Computed values

The (100) surface of CdZnSSe (Pmn21) (4.0 Å film) was studied in PBEsol+D3(BJ) (remark: doubtful: it includes the strain energy of another functional's geometry), where its γ_surf equals 0.6 J m⁻².
Within r²SCAN+SOC, the (110) surface of TiTaNbRu3 (#99) (4.3 Å thin film) (remark: doubtful: it includes the strain energy of another functional's geometry) is found to have a γ_surf of 2.4 J m⁻².
Within PET-OMat-S (machine-learned potential), the (010) surface of CrGa2Sb2 (Ibam) (17.5 Å film) is found to have a γ_surf of 0.2 J m⁻².
The (110) surface of Nb4WMo5 (#123) (6.8 Å thin film) was studied in r²SCAN+SOC (remark: doubtful: it includes the strain energy of another functional's geometry), where its γ_surf equals 3.0 J m⁻².
Within DFT-r2SCAN, the (110) surface of BaMg3La2 (#123) (11.3 Å thin film) is found to have a γ_surf of 0.7 J m⁻².
Within MACE-MPA-0 (machine-learned potential), the (001) surface of Co2Ni3Al2 (C2/m) (11.2 Å film) is found to have a γ_surf of 2.7 J m⁻².
Within DFT-PBEsol, the (100) surface of YRh2B2C (#139) (7.5 Å thin film) is found to have a γ_surf of 2.1 J m⁻².
Within BLYP, the (110) surface of zircon-type ScVO4 (I41/amd) (7.2 Å film) (remark: doubtful: it includes the strain energy of another functional's geometry) is found to have a γ_surf of 0.6 J m⁻².